Compound, Space group, Method, Remark, Result
ReSn₃S₂Se₆, P3m1, r2SCAN-L, "doubtful: the average over energy may be far from the value at the Fermi level itself, and can even change the other way", D(E) averaged from about 0.4 eV below to about 0.4 eV above EF 0.302 states/eV per atom
Lu₂GeO₂, I4/mmm, r²SCAN, -, D(E) averaged from about 0.2 eV below to about 0.2 eV above EF 0.327 states/eV per atom